Simulation summary

At the vdW-DF2 level, Ca substituting for K (site 1 of 2) in K4Ta3NbO12 [R-3m] (1 in 8) (remark: doubtful: it includes the strain energy of another functional's geometry) shows an energy of substitution of -1.7 eV. At the HSE06 level, hafnium incorporated on the calcium sublattice (7-fold site) in calcium digermanide (CaGe2) [P-3m1, trigonal] (sublattice concentration 1/12) shows an energy of substitution of 2.2 eV. At the PBEsol level, phosphorus incorporated on the boron sublattice (site 2 of 2) in B2Co5Ni [Pmn2_1, orthorhombic] (sublattice concentration 1/8) shows an energy of substitution of -0.3 eV. According to PBEsol, hafnium incorporated on the yttrium sublattice in CsTe3YZn [Cmcm, orthorhombic] (sublattice concentration 1/6) has an energy of substitution of 2.5 eV. At the HSE06 level, Ge substituting for Ga in Sc2AgGa [P4/mmm] (1 in 8) shows an energy of substitution of -0.2 eV. According to HSE06, hafnium incorporated on the bismuth sublattice in Bi2GeTe4 [R-3m, rhombohedral] (sublattice concentration 1/8) (remark: doubtful: it includes the strain energy of another functional's geometry) has an energy of substitution of -1.2 eV. At the SG4 level, Sc substituting for Zr (site 1 of 2) in Hf3Zr4TaN8 [R-3m] (1 in 8) shows an energy of substitution of -0.6 eV. According to PBEsol+D3(BJ), sulfur incorporated on the antimony sublattice in Al6P5Sb [C2, monoclinic] (sublattice concentration 1/4) (remark: doubtful: it includes the strain energy of another functional's geometry) has an energy of substitution of -1.6 eV. According to PBEsol, chromium incorporated on the zirconium sublattice in BZO (BaZrO3) [I4/mcm, tetragonal] (sublattice concentration 1/8) has an energy of substitution of 5.3 eV. At the rVV10 level, silicon incorporated on the arsenic sublattice in arsenic(III) telluride (As2Te3) [P-1, triclinic] (sublattice concentration 1/18) shows an energy of substitution of 0.4 eV. At the PBEsol level, rhodium incorporated on the copper sublattice in BaCu2O2 [I4_1/amd, tetragonal] (sublattice concentration 1/12) (remark: doubtful: it relaxed to a cell whose proportions differ from the given one's by over 8%) shows an energy of substitution of 1.7 eV. At the r2SCAN level, iron incorporated on the vanadium sublattice in CsCl-type RuV (sublattice concentration 1/16) (remark: doubtful: the cells may be in different spin or electronic states, so their differences needn't come from the stated change) shows an energy of substitution of -0.6 eV.